Calculated properties

Task: estimate the hybrid DFT (HSE06) result for VNiCl4I2 (space group C2/m) (remark: doubtful: it includes the strain energy of another functional's geometry).
Answer: formation enthalpy -1.06 eV atom⁻¹

Task: estimate the mBEEF result for Sn2GeSi (space group P-6m2) (remark: doubtful: it includes the strain energy of another functional's geometry).
Answer: formation enthalpy 0.11 eV atom⁻¹

Q: What does MS2 give for Sc2Y2Ge2N (space group No. 139) (remark: doubtful: it includes the strain energy of another functional's geometry)?
A: The formation enthalpy is -1.27 eV atom⁻¹.

Q: What does OFR2 give for ordered Zr0.5Ti0.5Ni2Te3 (space group No. 6) (remark: doubtful: it includes the strain energy of another functional's geometry)?
A: The formation enthalpy is -0.54 eV atom⁻¹.

Q: What does PET-OMat-S (machine-learned potential) give for GaPt2Hg2 (space group No. 15)?
A: The formation enthalpy is -0.19 eV atom⁻¹.

Task: estimate the PET-OMat-S (machine-learned potential) result for MoRuCoAl (space group Pmmm).
Answer: formation enthalpy -0.18 eV atom⁻¹

Q: What does DFT (PBEsol) give for MoLaO4 (space group No. 141)?
A: The formation enthalpy is -2.61 eV atom⁻¹.

Task: estimate the DFT (r2SCAN) result for CoFe4Se8 (space group No. 12).
Answer: formation enthalpy -0.26 eV atom⁻¹

Q: What does DFT (PBEsol) give for ordered In0.75Ga0.25P0.75Sb0.25 (space group No. 38)?
A: The formation enthalpy is -0.18 eV atom⁻¹.

Task: estimate the DFT-LDA result for Ag6BiAsO8 (space group R3) (remark: doubtful: it includes the strain energy of another functional's geometry).
Answer: formation enthalpy -0.58 eV atom⁻¹

Q: What does DFT (PBEsol) give for HgCu2GeSe3Te (space group No. 38)?
A: The formation enthalpy is -0.17 eV atom⁻¹.

Q: What does MACE-MPA-0 (machine-learned potential) give for VPd6In (space group P4/mmm)?
A: The formation enthalpy is -0.38 eV atom⁻¹.

Task: estimate the DFT (PBEsol) result for InK2Br4Cl (space group No. 107).
Answer: formation enthalpy -1.45 eV atom⁻¹

Task: estimate the SevenNet-l3i5 (machine-learned potential) result for GaCoRhHf (space group No. 216).
Answer: formation enthalpy -0.67 eV atom⁻¹

Task: estimate the rVV10 result for C34H54Te2 (space group No. 2) (remark: doubtful: the cell isn't fully relaxed).
Answer: formation enthalpy -0.16 eV atom⁻¹

Q: What does MACE-MPA-0 (machine-learned potential) give for Sb4O3 (space group No. 166) (remark: doubtful: it includes the strain energy of another functional's geometry)?
A: The formation enthalpy is -0.69 eV atom⁻¹.

Q: What does SCAN give for Cu2ScCaGe2 (space group No. 164) (remark: doubtful: it includes the strain energy of another functional's geometry)?
A: The formation enthalpy is -0.65 eV atom⁻¹.

Task: estimate the hybrid DFT (HSE06) result for InMgAgTe3 (space group No. 8) (remark: doubtful: it includes the strain energy of another functional's geometry).
Answer: formation enthalpy -0.61 eV atom⁻¹

Task: estimate the DFT (r2SCAN) result for Sc4SeS4 (space group No. 12).
Answer: formation enthalpy -2.13 eV atom⁻¹

Q: What does rev-vdW-DF2 give for Hf3Se4Te2 (space group No. 12)?
A: The formation enthalpy is -1.16 eV atom⁻¹.

Task: estimate the DFT (r2SCAN) result for AlRu5Mo4 (space group No. 123).
Answer: formation enthalpy -0.08 eV atom⁻¹

Q: What does DFT (PBEsol) give for Al5PtCoTa (space group No. 25)?
A: The formation enthalpy is -0.47 eV atom⁻¹.

Task: estimate the DFT (PBEsol) result for Ag4NiSc5 (space group No. 123).
Answer: formation enthalpy -0.34 eV atom⁻¹

Q: What does DFT (r2SCAN) give for Ni7Ta (space group No. 187)?
A: The formation enthalpy is -0.09 eV atom⁻¹.